Computed values

crystal; symmetry; system; functional; result
Ga2PSb; P3m1; (11-20) surface, 8.1 Å film; hybrid DFT (HSE06); calculated band-gap energy 1.66 eV
Ca3Mg7Zn4; No. 12; In atom occupying a Mg lattice site (In_Mg) (3-fold site), substituted fraction x = 1/21; PBEsol+D3(BJ); mean density of states in a window of roughly ±0.4 eV centred on EF 0.551 states/eV per atom